At the DFT-PBE level, AlGa7N8 in P3m1 shows a formation energy referenced to the P63mc phases of GaN and AlN of 2.458 meV atom⁻¹.
According to PET-MAD-S 1.6+D3(BJ) (machine-learned potential), Al5Ga3N8 in Cm, monoclinic has a formation energy referenced to the P63mc phases of GaN and AlN of 0.165 meV atom⁻¹.